ZnO:Se (wurtzite, 4.17% of anion sites substituted), stress-free, Zn48O46Se2 cell
functional: r2SCAN+rVV10
average effective coordination number of Zn: 3.9
average first-shell bond length of Zn: 1.975 Å
average effective coordination number of O: 4.0
average first-shell bond length of O: 1.972 Å
average effective coordination number of Se: 4.3
average first-shell bond length of Se: 2.390 Å